Calculated properties

Task: estimate the r2SCAN result for CmWN3 [Ama2, no. 40].
Answer: ⟨q_Bader⟩(Cm) 2.03 e, average Bader charge of W 2.52 e and average Bader charge of N -1.52 e

Task: estimate the r2SCAN result for intermetallic TaVPt2 [P4/mmm, no. 123].
Answer: average Bader charge of Ta 1.29 e, average Bader charge of V 1.01 e and average Bader charge of Pt -1.15 e

Q: What does r2SCAN give for intermetallic SrTiIr2Al [I-4m2, no. 119]?
A: The average Bader charge of Sr is 1.35 e, the average Bader charge of Ti is 1.40 e, the average Bader charge of Ir is -2.31 e and the average Bader charge of Al is 1.86 e.

Q: What does r2SCAN+rVV10 give for the barium cerium zinc phosphide BaCe2ZnP4 [Cmcm, no. 63]?
A: The average Bader charge of Ba is 1.39 e, the average Bader charge of Ce is 1.71 e, the average Bader charge of Zn is 0.52 e and the average Bader charge of P is -1.33 e.

Task: estimate the r2SCAN result for the sodium neodymium titanium oxide NaNdTiO4 [P4/nmm, no. 129].
Answer: average Bader charge of Na 0.89 e, average Bader charge of Nd 2.18 e, average Bader charge of Ti 2.27 e and average Bader charge of O -1.34 e

Task: estimate the r2SCAN result for CCr2Hf2Si2 [C2/m, no. 12].
Answer: average Bader charge of Hf 1.71 e, average Bader charge of Cr 0.46 e, average Bader charge of Si -1.23 e and average Bader charge of C -1.87 e

Task: estimate the r2SCAN+U result for CeO7Si2Yb [C2, no. 5].
Answer: average Bader charge of Ce 2.32 e, average Bader charge of Yb 2.13 e, average Bader charge of Si 3.32 e and average Bader charge of O -1.58 e

Q: What does r2SCAN+U give for CaCu3Mn2O12Ru2 [C2/m, no. 12]?
A: The average Bader charge of Ca is 1.62 e, the average Bader charge of Cu is 1.22 e, the average Bader charge of Mn is 1.90 e, the average Bader charge of Ru is 2.02 e and the average Bader charge of O is -1.09 e.